{"formula": "CoNi₂", "sg": "I4₁/amd, tetragonal", "xc": "MEAM (force field)", "V/N [Å3/atom]": 11.0}